Task: estimate the r²SCAN with HSE06 band edges + a polaron self-interaction correction result for a H dopant on an O site in polar orthorhombic ZrO2 (4a Wyckoff site, 3 Zr + 1 O neighbours at a mean 2.23 Å, growth conditions most favourable to the defect, Δμ_H = -0.71 eV, Δμ_O = -5.35 eV) (remark: not checked against measurements).
Answer: formation energy at the VBM for charge state 0 1.22 eV

Q: What does r²SCAN with HSE06 band edges + a polaron self-interaction correction give for a Zn dopant on a Ti site in tausonite (SrTiO3) (under the most favourable growth conditions for the dopant, Δμ_Zn = -2.18 eV and Δμ_Ti = -8.87 eV relative to the elemental phases) (remark: not checked against measurements)?
A: The formation energy at the VBM for charge state -1 is 3.27 eV.

Task: estimate the r²SCAN with HSE06 band edges result for F in an interstitial position in HfZrO4 in Cmmm (optimal growth conditions for doping, F at -2.81 eV on a chemical-potential scale where the pure element is 0) (remark: a lower state may be missing; the host itself is unstable; the chemical potentials are unsure; not checked against measurements).
Answer: formation energy at the VBM for charge state -1 4.12 eV and formation energy with the Fermi level at midgap 1.47 eV

Q: What does r²SCAN+rVV10 with HSE06 band edges give for a Mn dopant on a Cd site in Mg3CdTe4 in P-43m (atomically ordered alloy, growth limit most favourable to defect formation, manganese and cadmium chemical potentials of -0.23 and 0 eV, respectively, measured from the elements) (remark: the defect may not keep this charge in a larger cell; not checked against measurements)?
A: The formation energy at the VBM for charge state +2 is 0.74 eV and the formation energy at the VBM for charge state -1 is 3.54 eV.

Task: estimate the r²SCAN+rVV10 with HSE06 band edges result for W in an interstitial position in 1T-HfS2 (optimal growth conditions for doping, W at 0 eV on a chemical-potential scale where the pure element is 0) (remark: a lower state may be missing; not checked against measurements).
Answer: formation energy at the VBM for charge state +3 -1.83 eV, formation energy at the VBM for charge state +2 -1.02 eV and formation energy with the Fermi level at midgap 0.83 eV

Task: estimate the r²SCAN with HSE06 band edges result for C in an interstitial position in corundum-type Ga2O3 (optimal growth conditions for doping, C at 0 eV on a chemical-potential scale where the pure element is 0) (remark: a lower state may be missing; an unsure finite-size correction; not checked against measurements).
Answer: formation energy at the VBM for charge state +4 -7.54 eV and formation energy with the Fermi level at midgap 1.74 eV

Task: estimate the HSE result for an As dopant on a N site in wurtzite InN in P63mc (chemical potentials referenced to the elemental phases) (remark: an unsure finite-size correction; not converged with the cell's size; not checked against measurements).
Answer: formation energy at the VBM for charge state +1 0.77 eV

Q: What does r²SCAN with HSE06 band edges give for W in an interstitial position in sinoite (Si2ON2) (optimal growth conditions for doping, W at 0 eV on a chemical-potential scale where the pure element is 0) (remark: a lower state may be missing; not checked against measurements)?
A: The formation energy at the VBM for charge state +1 is 4.68 eV, the formation energy at the VBM for charge state 0 is 7.81 eV, the formation energy at the VBM for charge state -1 is 12.04 eV, the formation energy at the VBM for charge state -2 is 17.42 eV and the formation energy with the Fermi level at midgap is 7.81 eV.

Q: What does HSE give for a Ni dopant on a Sn site in cassiterite (SnO2) (chemical potentials referenced to the elemental phases) (remark: a hybrid suits this metal reservoir poorly; not checked against measurements)?
A: The formation energy at the VBM for charge state -2 is 7.82 eV.

Task: estimate the r²SCAN+rVV10 with HSE06 band edges + a polaron self-interaction correction result for Sb on S's site in wurtzite CdS in P63mc (in the growth that favours it most, with chemical potentials relative to the elements of -0.16 eV for Sb and -1.57 eV for S) (remark: not checked against measurements).
Answer: formation energy at the VBM for charge state 0 1.49 eV and formation energy with the Fermi level at midgap 1.49 eV

Q: What does r²SCAN with HSE06 band edges give for Fe in an interstitial position in zinc-blende AlP in F-43m (optimal growth conditions for doping, Fe at -0.06 eV on a chemical-potential scale where the pure element is 0) (remark: a lower state may be missing; not checked against measurements)?
A: The formation energy at the VBM for charge state +2 is 0.07 eV, the formation energy at the VBM for charge state +1 is 0.69 eV, the formation energy at the VBM for charge state 0 is 2.38 eV, the formation energy at the VBM for charge state -1 is 4.99 eV and the formation energy with the Fermi level at midgap is 1.83 eV.

Task: estimate the r²SCAN with HSE06 band edges result for a Bi dopant on an Al site in zinc-blende AlAs in F-43m (under the most favourable growth conditions for the dopant, Δμ_Bi = -0.05 eV and Δμ_Al = -1.25 eV relative to the elemental phases) (remark: not checked against measurements).
Answer: formation energy at the VBM for charge state +2 0.02 eV, formation energy at the VBM for charge state +1 0.49 eV, formation energy at the VBM for charge state 0 1.56 eV, formation energy at the VBM for charge state -1 3.97 eV, formation energy at the VBM for charge state -2 6.59 eV and formation energy with the Fermi level at midgap 1.53 eV

Q: What does r²SCAN with HSE06 band edges + a hydrogenic model with r²SCAN's band mass give for an Al dopant on a Zn site in ZnInGaO4 in R3m (under the most favourable growth conditions for the dopant, Δμ_Al = -3.89 eV and Δμ_Zn = -0.21 eV relative to the elemental phases) (remark: not checked against measurements)?
A: The formation energy at the VBM for charge state 0 is 0.26 eV.

Q: What does r²SCAN+rVV10 with HSE06 band edges give for Ge on Se's site in γ-InSe in R3m (on the 3a site with 3 In neighbours at a mean 2.65 Å, in the growth that favours it most, with chemical potentials relative to the elements of 0 eV for Ge and -1.31 eV for Se) (remark: not checked against measurements)?
A: The formation energy at the VBM for charge state -1 is 2.27 eV, the formation energy at the VBM for charge state -2 is 3.37 eV and the formation energy with the Fermi level at midgap is 1.69 eV.

Q: What does r²SCAN with HSE06 band edges give for Ti on Si's site in diamond cubic Si in Fd-3m (in the growth that favours it most, with chemical potentials relative to the elements of -1.66 eV for Ti and 0 eV for Si) (remark: the defect may not keep this charge in a larger cell; not checked against measurements)?
A: The formation energy at the VBM for charge state +1 is 4.02 eV.

Task: estimate the r²SCAN+rVV10 with HSE06 band edges result for an As dopant on a P site in zinc-blende InP in F-43m (under the most favourable growth conditions for the dopant, Δμ_As = -0.02 eV and Δμ_P = 0 eV relative to the elemental phases) (remark: not checked against measurements).
Answer: formation energy at the VBM for charge state 0 0.04 eV and formation energy with the Fermi level at midgap 0.04 eV

Task: estimate the r²SCAN with HSE06 band edges result for a Zn dopant on a Si site in β-Si3N4 (under the most favourable growth conditions for the dopant, Δμ_Zn = -0.19 eV and Δμ_Si = -1.6 eV relative to the elemental phases) (remark: not checked against measurements).
Answer: formation energy at the VBM for charge state 0 4.86 eV, formation energy at the VBM for charge state -1 5.89 eV, formation energy at the VBM for charge state -2 7.62 eV and formation energy with the Fermi level at midgap 1.86 eV

Q: What does r²SCAN with HSE06 band edges give for a Mg dopant on an Y site in YAl3N4 in Cm (atomically ordered alloy, growth limit most favourable to defect formation, magnesium and yttrium chemical potentials of -0.85 and -2.89 eV, respectively, measured from the elements) (remark: the host itself is unstable; the chemical potentials are unsure; not checked against measurements)?
A: The formation energy at the VBM for charge state +1 is -1.03 eV, the formation energy at the VBM for charge state 0 is -0.45 eV, the formation energy at the VBM for charge state -1 is 0.74 eV and the formation energy with the Fermi level at midgap is -1.12 eV.

Q: What does r²SCAN with HSE06 band edges give for an As dopant on a Nb site in rhombohedral LiNbO3 in R3c (under the most favourable growth conditions for the dopant, Δμ_As = 0 eV and Δμ_Nb = -4.9 eV relative to the elemental phases) (remark: not checked against measurements)?
A: The formation energy at the VBM for charge state +4 is -3.14 eV, the formation energy at the VBM for charge state +3 is -1.82 eV, the formation energy at the VBM for charge state +2 is -0.66 eV, the formation energy at the VBM for charge state +1 is 0.41 eV, the formation energy at the VBM for charge state 0 is 1.44 eV and the formation energy at the VBM for charge state -1 is 5.43 eV.

Task: estimate the r²SCAN+rVV10 with HSE06 band edges result for an Al dopant on a Ge site in Ge4Se3S in P-1 (an ordered alloy, on the 2i site with 1 S + 2 Se neighbours at a mean 2.53 Å, in the growth that favours it most, with chemical potentials relative to the elements of -2.25 eV for Al and 0 eV for Ge) (remark: not checked against measurements).
Answer: formation energy at the VBM for charge state +1 1.29 eV, formation energy at the VBM for charge state 0 1.88 eV, formation energy at the VBM for charge state -1 2.66 eV and formation energy with the Fermi level at midgap 1.88 eV

Task: estimate the r²SCAN+rVV10 with HSE06 band edges result for F in an interstitial position in orthorhombic GeSe (optimal growth conditions for doping, F at -3.34 eV on a chemical-potential scale where the pure element is 0) (remark: a lower state may be missing; not checked against measurements).
Answer: formation energy at the VBM for charge state +1 0.24 eV, formation energy at the VBM for charge state -1 1.96 eV and formation energy with the Fermi level at midgap 0.92 eV

Task: estimate the r²SCAN with HSE06 band edges result for interstitial F in rutile TiO2 in P42/mnm (in the growth that favours it most, with chemical potentials relative to the elements of -2.72 eV for F) (remark: a lower state may be missing; not checked against measurements).
Answer: formation energy at the VBM for charge state -1 4.68 eV

Q: What does r²SCAN with HSE06 band edges + a polaron self-interaction correction give for a Mg dopant on a Dy site in bixbyite Dy2O3 (substitutional 8a site bonded to 6 O, mean bond length at the site 2.28 Å, chemical-potential limit that minimises the formation energy, μ_Mg − μ_Mg(elemental) = -4.85 eV, μ_Dy − μ_Dy(elemental) = -7.83 eV) (remark: the guest's 4f shell is frozen; not checked against measurements)?
A: The formation energy at the VBM for charge state 0 is 2.31 eV.

Q: What does HSE give for W in an interstitial position in wurtzite AlN (chemical potentials referenced to the elemental phases) (remark: a lower state may be missing; the guest may have taken a host atom's site; an unsure finite-size correction; a hybrid suits this metal reservoir poorly; not checked against measurements)?
A: The formation energy at the VBM for charge state +5 is 1.12 eV.

Q: What does r²SCAN with HSE06 band edges + a hydrogenic model with r²SCAN's band mass give for interstitial Li in wurtzite ZnO in P63mc (in the growth that favours it most, with chemical potentials relative to the elements of -1.38 eV for Li) (remark: a lower state may be missing; not checked against measurements)?
A: The formation energy at the VBM for charge state 0 is 0.95 eV.

Q: What does r²SCAN with HSE06 band edges give for interstitial H in 4H-SiC in P63mc (in the growth that favours it most, with chemical potentials relative to the elements of -0.71 eV for H) (remark: a lower state may be missing; not checked against measurements)?
A: The formation energy at the VBM for charge state +1 is 1.34 eV, the formation energy at the VBM for charge state 0 is 3.74 eV, the formation energy at the VBM for charge state -1 is 4.97 eV and the formation energy with the Fermi level at midgap is 2.91 eV.

Task: estimate the r²SCAN with HSE06 band edges + a polaron self-interaction correction result for a Na dopant on a Ge site in rutile GeO2 in P42/mnm (under the most favourable growth conditions for the dopant, Δμ_Na = -2.81 eV and Δμ_Ge = -3.25 eV relative to the elemental phases) (remark: not checked against measurements).
Answer: formation energy at the VBM for charge state -2 9.61 eV and formation energy with the Fermi level at midgap 5.86 eV

Task: estimate the r²SCAN with HSE06 band edges result for N on P's site in zinc-blende GaP in F-43m (in the growth that favours it most, with chemical potentials relative to the elements of -1.3 eV for N and -1.05 eV for P) (remark: the defect may not keep this charge in a larger cell; not checked against measurements).
Answer: formation energy at the VBM for charge state -2 6.26 eV

Q: What does r²SCAN+rVV10 with HSE06 band edges give for a Ba dopant on a Ge site in alpha-GeTe (under the most favourable growth conditions for the dopant, Δμ_Ba = -4.39 eV and Δμ_Ge = 0 eV relative to the elemental phases) (remark: not checked against measurements)?
A: The formation energy at the VBM for charge state 0 is 1.56 eV and the formation energy with the Fermi level at midgap is 1.56 eV.

Q: What does HSE give for a Re dopant on a Mg site in MgO in Fm-3m (chemical potentials referenced to the elemental phases) (remark: a hybrid suits this metal reservoir poorly; not checked against measurements)?
A: The formation energy at the VBM for charge state 0 is 7.26 eV and the formation energy at the VBM for charge state -1 is 12.78 eV.

Task: estimate the r²SCAN+rVV10 with HSE06 band edges result for Si in an interstitial position in cubic ZnTe (optimal growth conditions for doping, Si at 0 eV on a chemical-potential scale where the pure element is 0) (remark: a lower state may be missing; an unsure finite-size correction; not checked against measurements).
Answer: formation energy at the VBM for charge state +4 2.20 eV and formation energy at the VBM for charge state +3 2.35 eV

Task: estimate the r²SCAN+rVV10 with HSE06 band edges result for interstitial C in alpha-SnO in P4/nmm (in the growth that favours it most, with chemical potentials relative to the elements of 0 eV for C) (remark: an unsure finite-size correction; a lower state may be missing; not checked against measurements).
Answer: formation energy at the VBM for charge state -2 4.82 eV